scalar-relativistic MP2 run on an isolated pair of neutral Os and Ir atoms, lowest electronic state found, head-on collision, by centre-of-mass energy (remark: not checked against measurements; lacks spin-orbit coupling, which matters here; far from CCSD(T), as second order isn't enough) finished: minimum interatomic separation R_min in a collision at 1 eV = 1.705 Å, minimum interatomic separation R_min in a collision at 3 eV = 1.668 Å, minimum interatomic separation R_min in a collision at 10 eV = 1.576 Å
scalar-relativistic CCSD(T) run on isolated system of one neutral ruthenium atom and one neutral thallium atom, lowest state identified, atoms colliding head-on, vs. initial relative kinetic energy (remark: not checked against measurements) finished: minimum interatomic separation R_min in a collision at 300 eV = 0.992 Å, minimum interatomic separation R_min in a collision at 1000 eV = 0.747 Å
scalar-relativistic CCSD(T) run on isolated system of one neutral ruthenium atom and one neutral bismuth atom, lowest state identified, atoms colliding head-on, vs. initial relative kinetic energy (remark: not checked against measurements; lacks spin-orbit coupling, which matters here; less sure, as one determinant describes the pair poorly) finished: minimum interatomic separation R_min in a collision at 100 eV = 1.271 Å